First-principles data

Ga2In3AgS4Se4 (P-4) was studied in BLYP, where its energy of mixing from AgIn5S4Se4 and AgGa5S4Se4 in the P-42m structure equals 2.848 meV/atom.